Computed values

FeSbO4 (P2/c), (11-1) surface / r2SCAN / surface energy σ 0.9 J m⁻²